Computed values

When Al4P3N (space group P-43m, No. 215) is calculated with GGA-PBEsol, the formation energy per atom is -0.63 eV/atom.

We ran SevenNet-l3i5 (machine-learned potential) on Ca2PtB (space group R3m) and found that its formation energy per atom is -0.56 eV/atom.

When Mg4Sn3GeSb8 (space group P1) is calculated with SOGGA, the formation energy per atom is -0.02 eV/atom.

We ran GGA-PBEsol on Ca2Cd2AsS2Cl (space group Imm2, No. 44) and found that its formation energy per atom is -1.21 eV/atom.

We ran HSE on Gd2Co5IrPt4 (space group Immm, No. 71) (remark: doubtful: the cell isn't fully relaxed) and found that its formation energy per atom is -0.64 eV/atom.

When BeCdGeS2O2 (space group C2, No. 5) is calculated with HSE, the formation energy per atom is -1.27 eV/atom.

When Cd2AgInS4 (space group Cm, No. 8) is calculated with r²SCAN, the formation energy per atom is -0.66 eV/atom.

When Ni3GaSi2 (space group P6/mmm, No. 191) is calculated with AM05, the formation energy per atom is -0.55 eV/atom.

We ran MACE-MPA-0 (machine-learned potential) on Sc4Nb3Se (space group Cmmm, No. 65) and found that its formation energy per atom is 0.17 eV/atom.

When Na2SnZrSe2S2 (space group P2/m, No. 10) is calculated with LDA, the formation energy per atom is -1.28 eV/atom.

When HfNbNi (space group Ima2, No. 46) is calculated with GGA-PBEsol, the formation energy per atom is -0.27 eV/atom.

When Ti3GeN2 (space group P63/mmc, No. 194) is calculated with r²SCAN, the formation energy per atom is -1.51 eV/atom.